Simulation summary

Formula, Case, Functional, Shortest bond from adsorbate N to surface Rh [Å], N-H bond length within the adsorbate [Å], N-N bond length within the adsorbate [Å]
NH2NH adsorbate on the Rh(111) slab with a pre-existing adlayer of 1.9 Cp rings/nm², 1.57 nm² of surface per periodic cell, rev-vdW-DF2, 2.08, 1.03, 1.45